Computed values

Sr4Hf3TiO12 (P-1), (001) surface by r2SCAN => specific surface energy 1.27 J/m^2
O6 Ra4 Zr1 (R$\bar{3}$c), (10$\bar{1}$0) facet by r2SCAN => specific surface energy 0.74 J/m^2